{"formula": "spinel CuCr2Se4", "xc": "DFT (r2SCAN)", "color coordinate L*": 65, "a* coordinate in CIELAB color space": -1, "colour coordinate b*": -1, "C*ab": 2}
{"formula": "C26H22N4O4", "sg": "P-1", "xc": "r²SCAN+rVV10", "VB1–VB2 splitting [eV]": 0.22}
{"formula": "Ag14InSb", "sg": "Amm2", "xc": "DFT (r2SCAN)", "Ag 4d partial density of states at the Fermi level per eV per Ag atom": 0.035, "In 5s partial density of states at the Fermi level per eV per In atom": 0.13, "In 5p partial density of states at the Fermi level per eV per In atom": 0.39, "Sb 5s partial density of states at the Fermi level per eV per Sb atom": 0.066, "Sb 5p partial density of states at the Fermi level per eV per Sb atom": 0.39}
{"formula": "Zr4InSnC2", "sg": "P-6m2", "xc": "DFT (r2SCAN)", "absorption cross section per unit volume of a small sphere in water from 400 to 700 nm [μm²/μm³]": 15, "absorption cross section per unit volume of a small sphere in water from 700 to 1350 nm [μm²/μm³]": 5.4}
{"formula": "Ca2La2PdPt2", "sg": "C2/m", "xc": "DFT (r2SCAN)", "computed band gap Eg [eV]": 0.00}
{"formula": "Tl2CeDySe4", "sg": "P2/m", "xc": "r²SCAN+rVV10", "M_tot (excl. Dy 4f) [μB per formula unit]": 0.00}
{"formula": "Ba2SrPt4Sb3", "sg": "P-4m2", "xc": "r²SCAN+rVV10", "interband part of Im ε(ω) at a photon energy of 3 eV": 10, "interband part of Im ε(ω) at a photon energy of 5 eV": 7.3}
{"formula": "LaIrPt", "sg": "Imma", "xc": "DFT (r2SCAN)", "optical reflectivity R at 450 nm [%]": 52, "optical reflectivity R at 550 nm [%]": 59, "optical reflectivity R at 633 nm [%]": 64, "optical reflectivity R at 650 nm [%]": 65}
{"formula": "OsICl6", "sg": "C2/m", "xc": "r²SCAN+rVV10 shifted to the HSE06 gap", "static index of refraction (electronic only)": 2.49, "ε∞": 6.22, "refractive index at 589 nm": 2.60, "long-wavelength birefringence": 0.662, "birefringence at a wavelength of 589 nm": 0.241, "direct optical absorption onset E_onset at 1 μm⁻¹ [eV]": 1.29}
{"formula": "CaHfNi2", "sg": "P4/mmm", "xc": "DFT (r2SCAN)", "interband part of Im ε(ω) at a photon energy of 3 eV": 8.8, "interband part of Im ε(ω) at a photon energy of 5 eV": 8.5}
{"formula": "Tl2BeSnSe4", "sg": "I-4", "xc": "r²SCAN+rVV10", "conduction-band effective mass [m_e]": 0.97}
{"formula": "HfIrSn", "sg": "P-62m", "xc": "DFT (r2SCAN)", "avg. Im ε_inter for λ from 800 to 2500 nm": 11}